We ran PBEsol on v_S^0 (3-fold site) in a sheet of Cd2SbPS6 (30-atom host supercell) (remark: doubtful) and found that its ionization energy is 5.96 eV.
We ran LDA on monoclinic hafnium titanium selenide (Hf3TiSe8) (P2/m, no. 10) and found that its theoretical gap between filled and empty levels is 0.000 eV.
When K5Cl3Br2 (C2/m) is calculated with PBE, the volume is 34.1 Å³/atom.
When v_Ta^0 in body-centered cubic Ta (32-atom supercell, elemental reference states) is calculated with spline MEAM (force field), the formation energy is 1.89 eV. Measurements on Ta (Im-3m) find a vacancy formation energy of 2.9 eV.
When a (110) slab of tetragonal cobalt nickel silicide (CoNiSi2) (P4/mmm, no. 123) (7.8 Å thick film) is calculated with SevenNet-0 (machine-learned potential), the surface energy is 0.40 J/m2.
We ran PBE on rhombohedral scandium aluminum indium oxide (Sc2Al3In3O12) (R3, no. 146) (remark: doubtful: it includes the strain energy of another functional's geometry) and found that its energy of mixing from ScIn3O6 and ScAl3O6 in the R3 structure is 45.39 meV/atom.
When a (11-20) slab of trigonal magnesium zinc oxide (MgZn3O4) (P3m1, no. 156) (8.1 Å thick film) is calculated with PBEsol, the surface energy is 1.14 J/m2.
We ran LDA on a (001) slab of cubic palladium telluride (PdTe2) (Pa-3, no. 205) (10.0 Å thick film) and found that its work function is 4.84 eV.
We ran PET-MAD-S 1.6 (machine-learned potential) on orthorhombic potassium antimonide (K4Sb3) (Cmcm, no. 63) and found that its formation energy is -0.58 eV/atom.
We ran HSE06@PBE on an isolated sheet of rhombohedral YSbI6 (R3, no. 146) (2 layers thick) and found that its theoretical smallest direct gap is 3.411 eV.
We ran r2SCAN on Pb_i^0 in tetragonal PbSiGe2 (P-4m2, no. 115) (32-atom host supercell) (remark: doubtful: the cells may differ in a second way, such as a distortion that only some of them made, so their differences needn't come from the stated change) and found that its density of states within about 0.4 eV of the Fermi level is 0.362 states/eV per atom.
We ran LDA on the (100) surface of Ni2GeSi (P21) (18.2 Å film) and found that its density of states within about 0.2 eV of the Fermi level is 0.384 states/eV per atom.